Simulation summary

Q: What does r²SCAN give for an O atom (neighbours In at 2.29 Å (which has 6 O), Zn at 2.29 Å (4 O), In at 2.29 Å (5 O), In at 2.32 Å (5 O), In at 2.34 Å (6 O); 2.82 Å from the defect) at an O vacancy (charge +1; the missing O was bonded to 2 In and 1 Ga; nearest metals In at 2.0 Å, Ga at 2.0 Å, In at 2.1 Å, Ga at 3.3 Å and Zn at 3.5 Å) in amorphous InGaZnO4 (cooled at 3 K/ps) (remark: not checked against measurements; a learned potential made the glass; it may ionize in a larger cell; this form is never the stable one in HSE06)?
A: The isotropic component of the ¹⁷O hyperfine tensor is -96.0 MHz, the smallest-magnitude principal value of the ¹⁷O hyperfine tensor is -80.0 MHz, the principal value of A(¹⁷O) with the second-largest magnitude is -81.0 MHz and the largest-magnitude principal value of the ¹⁷O hyperfine tensor is -126 MHz.